amorphous In-Ga-Zn oxide (In:Ga:Zn = 5:1:6), O atom (bonded to 2 In and 1 Zn; to 1 In, 1 Ga and 1 Zn without the defect; 2.05 Å from the defect) at an O vacancy with one H 3.2 Å away (charge -1; as H on metal; the missing O was bonded to 1 In, 1 Ga and 1 Zn; the metals nearest to the vacant site are In at 1.7 Å, In at 2.0 Å, In at 2.3 Å, Zn at 2.3 Å and Zn at 3.7 Å)
functional: HSE06 on r2SCAN geometries
remark: such values missed their lab check; a learned potential made the glass; the structure isn't a minimum in HSE06; metals trap two of the electrons, and in HSE06 such forms are almost never as stable as charge +1
¹⁷O C_Q: 3.96 MHz

vitreous GeS<sub>2</sub>, one H2O molecule, at one cell's bottleneck, in a ring of 9 Ge and 9 S atoms, centred 2.72 Å from the nearest atom of the undisturbed glass, closest contact H to S 2.31 Å
functional: PBE0-D3(BJ) on r2SCAN+rVV10 geometries
remark: not checked against measurements; a learned potential made the glass; a lower path may be missing
permeation activation energy E<sub>P</sub> (maximum along the most favorable pathway through the glass, measured from the free gas): -0.13 eV
migration barrier from the lowest-energy site to the highest saddle point on the most favorable path through the glass: 0.49 eV

Hf<sub>0.5</sub>Zr<sub>0.5</sub>O<sub>2</sub>/SiO<sub>2</sub> gate stack on Si(001), O atom (bonded to 1 H at 0.98 Å, 1 Zr at 2.25 Å and 2 Hf at 2.27 Å; bonded to the added H; 4.4 Å into the amorphous Hf0.5Zr0.5O2 from the SiO2/Hf0.5Zr0.5O2 interface nearest the channel's upper face) at interstitial H (charge +1; 4.9 Å into the amorphous Hf0.5Zr0.5O2 from the SiO2/Hf0.5Zr0.5O2 interface nearest the channel's upper face) in a stack
functional: HSE06 hybrid DFT
remark: one small model of the interface
ground-state intrinsic atomic orbital (IAO) charge on the oxygen atom: -0.77 e

Al<sub>2</sub>O<sub>3</sub>-covered Ge(001), added N atom (bonded to 3 Ge at 1.89 to 2.00 Å; 1.1 Å into the Ge from the interface) at a Ge dangling bond (backed by three Ge) with N in place of the Ge (charge -1; spin moment 1 μB; 1.1 Å into the Ge from the interface) in a stack
functional: HSE06 ΔSCF
remark: atoms' shifts narrowly missed their lab check; one small model of the interface; the mean of any spin-split line
N 1s BE (vs. Ge VBM, calibrated to one measured peak): 396.34 eV

N vacancy plus H close to the interface between SiO<sub>2</sub> and the (1-100) face of GaN, 0.5 Å from interface 1 on the GaN side
functional: HSE06 hybrid DFT
remark: one site in one model; one charge is only metastable; the passivant doesn't stay bonded at the defect; this method missed its lab check
E<sub>t</sub> − E<sub>v</sub> (0/-1), GaN: 3.29 eV

wet-etch cleavage of the Si-C bond of Si(OH)<sub>3</sub>-C<sub>6</sub>H<sub>5</sub> by F⁻ in water (cluster stand-in for an as-deposited or plasma-exposed low-k film), associative pathway, 3 additional explicit waters, etchant concentration 1 mol/L
functional: PBE0-D3(BJ)/SMD//B3LYP-D4
remark: this method missed its lab check
relative Gibbs energy of the pre-reactive complex (25 °C, separated reactants as zero): 13.9 kJ mol⁻¹
relative Gibbs energy of TS1 (Si-F formation, 25 °C, separated reactants taken as zero): 53.5 kJ mol⁻¹
Gibbs free energy change for forming the intermediate adduct from the separated reactants at 25 °C: 38.6 kJ mol⁻¹
relative Gibbs energy of TS2 at 25 °C (Si-C cleavage and 2 H transfers, separated reactants = 0): 133.4 kJ mol⁻¹
ΔG of the product complex vs. separated reactants (25 °C): -65.3 kJ mol⁻¹

gaseous MnCp(CO)(PF3), name: carbonyl(cyclopentadienyl)(trifluorophosphine)manganese
functional: ωB97M-V//ωB97X-D3(BJ)
remark: a ground state's spin is unsure
ground state multiplicity M: 3

bare Si(111), with adatoms and rest atoms (2×2), S atom (bonded to H and C, and to Si of the surface) of intact adsorbed EtSH, coverage 0.65 per nm²
functional: r2SCAN on r2SCAN+rVV10 geometries
remark: the real surface's full reconstruction is left out; at best metastable, as a reacted form is lower
ground-state partial charge on S from Bader analysis: -0.04 e

4H-SiC(0001):OH (all top Si atoms singly terminated), surface O atom (bonded to H and Si, and to Zr of the adsorbate; donating an H bond to O; 0.1 Å above the adsorbate-free surface's top heavy atom) beside intact adsorbed Zr(NMe2)4, adsorption density 1.02 nm⁻²
functional: HSE06 ΔSCF on r2SCAN+rVV10 geometries
remark: its lab check passed, but had no case like this; an idealized termination; at best metastable, as a reacted form is lower
E<sub>B</sub>(O 1s) (adsorbate-free surface E<sub>vac</sub> = 0, calibrated to one experimental line): 536.87 eV

C (carbon) [Fd-3m, no. 227], defect pair of a substitutional Si dopant and a substitutional Mg dopant, charge +1, spin 1/2, about Cs symmetry, nucleus: C with 4 C at 1.52 to 1.55 Å, 2.34 Å from the atom with the most spin, mean of 2 alike
functional: r2SCAN on HSE06 geometries
remark: probably depends on the cell's size
net unpaired spin inside the atomic Voronoi polyhedron: 0.028 electrons

amorphous InZnO_x (In/Zn = 1/1), H atom (of a hydroxyl; nearest O at 0.971 and 2.40 Å; its O has In at 2.08 Å (which has 5 O), In at 2.29 Å (6 O), In at 2.44 Å (6 O)) at interstitial H (charge -1; as a hydroxyl; nearest metals In at 2.6 Å, In at 2.7 Å, In at 3.2 Å, In at 3.2 Å and In at 3.4 Å)
functional: LAK on r2SCAN geometries
remark: such values missed their lab check, which had only other elements; a learned potential made the glass; it may ionize in a larger cell; metals trap two of the electrons, and in HSE06 such forms are almost never as stable as charge +1
C_Q (e²qQ/h) of ²H: 0.285 MHz
quadrupolar asymmetry parameter η<sub>Q</sub>: 0.02

amorphous InZnO_x (In/Zn = 1/2), O atom (bonded to 4 Zn; 2.62 Å from the defect) at interstitial H (charge -1; as a hydroxyl; nearest metals Zn at 2.4 Å, Zn at 2.5 Å, Zn at 2.5 Å, Zn at 2.5 Å and In at 3.1 Å)
functional: r2SCAN meta-GGA
remark: not checked against measurements; a learned potential made the glass; it may ionize in a larger cell; metals trap two of the electrons, and in HSE06 such forms are almost never as stable as charge +1; includes a lasting rearrangement of the glass; without the cell's charged background, about 0.2 eV higher per unit of positive charge; with the core hole its sign may differ
ΔE<sub>B</sub>(O 1s, initial state) with respect to the pristine-film O average: -0.30 eV
initial-state O 1s core-level shift (CLS) from the same atom's binding energy in the pristine structure: 0.04 eV

heavily doped GaSb (F-43m) with 3.12% substitution of Sb by C ([C] = 5.5×10²⁰ cm⁻³), periodically arranged neutral impurities, cell dimensions from r2SCAN+rVV10 for the undoped crystal, no spin-orbit interaction
functional: LAK on r2SCAN geometries
remark: not checked against measurements
rms hole–defect scattering matrix element of the dopant multiplied by supercell volume Ω, for q = 0.52 Å⁻¹ at 0.30 eV from the valence band maximum: 97 eV Å³

ordered Hf<sub>0.5</sub>Zr<sub>0.5</sub>O<sub>2</sub> [Pc, no. 7], defect pair of a W substitutional on Hf and an Al substitutional on Hf, polar orthorhombic phase, Hf and Zr in alternate (001) planes, charge -2, spin 3/2, about C1 symmetry, nucleus: O with 1 Al at 1.87 Å and 2 Zr at 2.01 to 2.15 Å, 3.06 Å from the atom with the most spin
functional: HSE06 hybrid DFT
site-projected net spin of p character (PAW sphere): 0.015 electrons

TiN [Fm-3m], free-standing 1.06 nm thick (100) film, 5 atomic layers, with 5.6 N atoms/nm² adsorbed in an ordered layer on the top face
functional: r2SCAN meta-GGA
remark: this method missed its lab check on elements' work functions; the adsorbed layer is unstable against desorbing as molecules
average work function of the top and bottom surfaces: 3.64 eV

ferroelectric LiTaO3 [R3c], Au on Ta's site
functional: r2SCAN with HSE06 band edges
remark: the carriers may be the host's own; a charge may not be stable; a further charge may be stable
highest stable charge state: 3 e

OH-terminated α-cristobalite SiO<sub>2</sub>(101) with 4.9 single Si-OH groups per nm², band of the Si-O stretch of OH bonded to Si (mixed with the motion of the slab's own bonds; 3 modes per cell) at the reacting site after the step O-HfCl3* + HCOOH → O-HfCl2(O2CH)* + HCl (earlier: HfCl4 binds at O-H and loses Cl as HCl), 1.6 nm² per periodic cell
functional: GGA-PBEsol
remark: another conformer than in r2SCAN+rVV10; the product may have lower forms
avg. bond length (stretching bonds): 1.628 Å

GaAs (gallium arsenide), Ag interstitial migration, path: the lowest for long-range travel, charge +1
functional: r2SCAN meta-GGA
migration energy barrier: 0.27 eV

(0001)-oriented wurtzite Al<sub>0.67</sub>Sc<sub>0.33</sub>N between short-circuited titanium-terminated TiN(111) electrodes, 8 cation planes thick, ordered alloy with zigzag chains of the rarer cation, rock-salt TiN strained to fit the film, single domain, with 1/3 F added for each outermost cation at its top interface, polarized away from the top interface, at the interface that the polarization points away from
functional: r2SCAN+rVV10
remark: not checked against measurements; the electrode is strained by up to 5.6%; an interface reacted; the film reconstructed here
N<sub>contacts</sub>/A for N(film)–Ti(electrode): 32.6 per nm²
minimum N(film)–Ti(electrode) interatomic distance d<sub>min</sub>: 2.04 Å
mean separation of film N and electrode Ti atoms in contact across the interface: 2.15 Å
N<sub>contacts</sub>/A for F(film)–Ti(electrode): 10.9 per nm²
minimum F(film)–Ti(electrode) interatomic distance d<sub>min</sub>: 2.12 Å
mean separation of film F and electrode Ti atoms in contact across the interface: 2.15 Å

amorphous mixed oxide of indium, gallium and zinc in the atomic proportions 1:3:6, O atom (bonded to 1 In, 1 Ga and 1 Zn; 2.56 Å from the defect) at interstitial H (charge -1; as H on metal; nearest metals Ga at 1.6 Å, Ga at 2.0 Å, Ga at 2.9 Å, In at 3.0 Å and Zn at 3.3 Å)
functional: HSE06 on r2SCAN geometries
remark: such values missed their lab check; a learned potential made the glass; usually not the lowest form at this charge
¹⁷O C_Q: 5.41 MHz

bare Ir(111), C atom (in C2H6N; bonded to 3 H and N; one of 2 alike) of the adsorbed product of the step Ta(NMe2)5 → Ta(NMe2)4* + NMe2*, coverage 0.98 per nm²
functional: PBEsol ΔSCF on r2SCAN+rVV10 geometries
remark: not checked against measurements; the product may have lower forms
C 1s XPS chemical shift vs. C bonded to 3 H and N in gas-phase Ta[N(CH3)2]5 (adsorbate-free surface work function added): -0.08 eV

gas-phase dissociative electron attachment e⁻ + Zr(OMe)4(NHMe2) → Zr(OMe)3(NHMe2)⁻ + OCH3
functional: PBE0-D3(BJ)//ωB97X-D3(BJ)
remark: not checked against measurements
thermochemical threshold at 0 K: 4.74 eV

ZnS(110) (B3 structure) with a partially dissociated H<sub>2</sub>S layer (1:1 with surface Zn, one-third present as SH + H), band of the wag of SH2 bonded to Zn (the 3rd highest in wavenumber of 3 such; one mode per cell) at the reacting site after the step S-H* + MoO2Cl2 → S-MoO2Cl* + HCl, 1.2 nm² per periodic cell
functional: r2SCAN+rVV10
remark: the product may have lower forms
harmonic frequency: 495 cm-1
harmonic frequency with H replaced by D: 360 cm-1

all-amorphous Al<sub>2</sub>O<sub>3</sub>-on-InGaZnO<sub>4</sub> stack, Ga atom (bonded to 3 O at 1.77 to 1.86 Å and 1 N at 2.10 Å; bonded to the added N; 4.2 Å into the amorphous InGaZnO4 from the interface) at an O vacancy with added N (charge +5; 3.5 Å into the amorphous InGaZnO4 from the interface) in a stack
functional: r2SCAN ΔSCF on HSE06 geometries
remark: atoms' shifts narrowly missed their lab check; one small model of the interface; includes a wider rearrangement of the stack; an unsure alignment; atoms move off their sites; the defect has rebonded away from its first site; a final state kept from drawing electrons into an empty level
ΔBE (Ga 2p, same atom, with defect minus without): 1.07 eV